First-principles data

Compound  Case  Theory  Remark  Energy gained on bringing a Ru vacancy from far away to a neighbouring site [eV]  Migration barrier into a neighboring Ru vacancy [eV]
Ru-site Al in amorphous Ru70Ta30  averaged over sites  DFT (r2SCAN)  not checked against measurements; a learned potential made the glass; sites were chosen for an easy hop of the host's atom  0.15  0.26